Calculated properties

| Formula | System | Method | Remark | E_act (adsorbed reactants → TS) [eV] | Relative energy of the TS (separated reactants = 0) [eV] | Reverse activation barrier Ea,r with respect to the adsorbed products [eV] | Largest energy rise from any state to any later state along the reaction coordinate, including product desorption [eV] |
|---|---|---|---|---|---|---|---|
| α-cristobalite SiO2(101) with 4.9 single silanols per nm² | reaction O-Zr(C5H5)(NMe2)(OH)* + H2O → O-Zr(C5H5)(OH)2* + HNMe2 (co-reactant's ligand exchange; following O-H* + ZrCp(NMe2)3 → O-Zr(C5H5)(NMe2)2* + HNMe2 and then O-Zr(C5H5)(NMe2)2* + H2O → O-Zr(C5H5)(NMe2)(OH)* + HNMe2; the grafted Zr is bonded to one O of the surface), 1.63 nm² cell | HSE06-D3(BJ)//r2SCAN+rVV10 | r2SCAN+rVV10 missed its lab check on barriers | 0.41 | -0.31 | 0.94 | 0.74 |